First-principles data

We ran DFT (r2SCAN) on Hf3 S8 Sr2 (C2/m, #12) (at 2 GPa) and found that its lowest optical phonon frequency at Γ (imaginary shown as negative) is 61.20 cm⁻¹, its average electronic part of the relative permittivity is 5.790 and its n_∞ (orientational average) is 2.406.